We ran GFN1-xTB (tight binding) on ordered Si0.75Sn0.25 [P-4m2] and found that its bulk modulus K is 80 GPa.
We ran PET-OMat-S (machine-learned potential) on AuCu5Sn6 [C2/m] (biaxial ε_∥ = -3%, (010) plane) and found that its mean atomic volume is 19.7 A^3/atom.
We ran PET-OMAD-S+D3(BJ) (machine-learned potential) on TeSe5 [P1] and found that its mean atomic volume is 23.6 A^3/atom.
We ran GGA-PBE on cubic cesium iodide and found that its m_h* (harmonic average over directions) is 1.057 m_e.
When ordered GaTe0.5Se0.5 [P-3m1] (biaxial ε_∥ = +3.6%, (0001) plane) is calculated with PBE+D3(BJ), the unit-cell edge length a is 4.075 Å, the lattice constant c is 31.78 Å, the mass density is 5.029 g cm⁻³, the mean distance to the closest neighbouring atom is 2.541 Å, the minimum distance from Te to its nearest neighbors is 2.676 Å and the longest Te bond length in the first coordination shell is 2.678 Å.
We ran GGA-PBE on Pd3Ni5Si8 [Pm] (+1.5% biaxial strain in the (010) plane) and found that its unit-cell edge length a is 8.032 Å, its lattice constant b is 3.323 Å, its lattice constant c is 8.062 Å, its mass density is 6.489 g cm⁻³, its mean distance to the closest neighbouring atom is 2.339 Å and its minimum distance from Si to its nearest neighbors is 2.285 Å.
We ran r²SCAN on VW2MoSi8 [P2/m] (+2% equibiaxial strain in (010), other strain components zero) and found that its DOS within ~0.4 eV of E_F is 0.247 states/eV per atom, its E_strained − E_unstrained is 18.49 meV per atom and its ⟨σ_∥⟩ (tension positive) is 10.63 GPa.
When ZrW3S8 [Pmm2] is calculated with PBE+D3(BJ), the E_form is -1.00 eV atom⁻¹.
When ZrCoBi [F-43m] is calculated with GLLB-SC, the average electron effective mass is 1.24 m_e.
We ran PET-OMAD-S (machine-learned potential) on ordered Si0.1Ge0.9 [Cm] and found that its E_form is 0.00 eV atom⁻¹.
We ran rSCAN on SrFe2P4O14 [P-1] (biaxial ε_∥ = -3%, (001) plane) (remark: not the ground state) and found that its maximum site-projected spin moment is 4.216 Bohr magnetons.
When an isolated sheet of GeBi2S2Te2 (uniaxial strain of +0.8% in the sheet plane, transverse to the shortest primitive vector) is calculated with GGA-PBEsol, the E_strained − E_unstrained is 0.306 meV per atom and the 2D uniaxial stress σ (positive in tension) is 0.596 N/m.
When La3LuO6 [P3m1] is calculated with GGA-PBE, the E_form is -3.45 eV atom⁻¹.
We ran revPBE on Ta2NbAl6 [C222] and found that its DOS within ~0.2 eV of E_F is 0.712 states/eV per atom.
When HfNbO4 [Pc] is calculated with SevenNet-l3i5 (machine-learned potential), the bulk modulus K is 186 GPa.
We ran GGA-PBE on ordered Sn0.2Ge0.8 [R3m] (biaxial ε_∥ = -1.2%, (010) plane) and found that its calculated E_g is 0.00 eV.
When CoNi3Ge4 [Pm] is calculated with GGA-PBE, the DOS within ~0.2 eV of E_F is 0.339 states/eV per atom.
We ran PET-OMat-S (machine-learned potential) on ordered Ag2Se0.5Te0.5 [Pc] (at 0.5 gigapascals) and found that its mean atomic volume is 22.1 A^3/atom.
We ran rev-vdW-DF2 on ordered Sn0.5Ge0.5Te2 [Cmc21] (biaxial ε_∥ = -0.75%, (010) plane) and found that its longest Sn bond length in the first coordination shell is 3.072 Å.
We ran GGA-PBE on TaMoCN [P3m1] and found that its mean atomic volume is 10.8 A^3/atom.
We ran PET-OMat-S (machine-learned potential) on SnSi2CGe2 [P3m1] and found that its mean atomic volume is 19.9 A^3/atom.
When CdZnW2O8 [P2] (strained +4.5% in shear between [001] and [010]) is calculated with GGA-PBEsol (remark: doubtful), the m_h* (harmonic average over directions) is 1.107 m_e.
We ran GGA-PBE on TaWMoN3 [P3m1] and found that its DOS within ~0.2 eV of E_F is 0.500 states/eV per atom.
When BaSrTi2O6 (BST50) [P4/mmm] is calculated with RPBE (remark: doubtful), the m_h* (harmonic average over directions) is 1.188 m_e.